KSr₂NpCl₈ (space group P2/m) / r2SCAN+U / formation energy -2.56 eV atom⁻¹
CaYbBr₄ (space group Cmmm) / r2SCAN+rVV10 / formation energy -2.22 eV atom⁻¹
ZrAuSb₂ (space group Amm2) / r²SCAN / formation energy -0.45 eV atom⁻¹
Y₈InS₄ (space group I4/m) / r2SCAN+rVV10 / formation energy -1.48 eV atom⁻¹
Ca₃Ga₂Sb₄ (space group C2/c) / r2SCAN+rVV10 / formation energy -0.77 eV atom⁻¹
HgBrF₅ (space group C2/c) / r2SCAN+rVV10 / formation energy -1.23 eV atom⁻¹
VNiP (space group P-62m) / r²SCAN / formation energy -0.81 eV atom⁻¹
Cu₂F₅ (space group P-1) / r²SCAN / formation energy -1.72 eV atom⁻¹